Computed values

amorphous Al₂O₃ with a surface fluorine density of 7.2 nm⁻², surface F atom (bonded to 2 Al; 1.5 Å below the adsorbate-free surface's top heavy atom) beside reacted NF3 (split into NO (with O from the slab, with no bond to the surface) and 3 × F (on Al)), coverage 0.90 per nm² by PBEsol ΔSCF on r²SCAN+rVV10 geometries (remark: its lab check passed, but had no case like this; one small patch, and a learned potential made the glass; the surface is metastable, as it has a lower form; other products may be lower) -> fluorine 1s ionisation energy referred to the adsorbate-free surface's vacuum level after calibration against a single measured line 692.13 eV
α-cristobalite SiO2(101) with 4.9 single silanols per nm², F atom (bonded to Nb; accepting an H bond from O; one of 4 alike) of intact adsorbed NbF5, coverage 0.61 per nm² by HSE06 ΔSCF on r²SCAN+rVV10 geometries (remark: its lab check passed, but had no case like this) -> fluorine 1s ionisation energy referred to the adsorbate-free surface's vacuum level after calibration against a single measured line 691.49 eV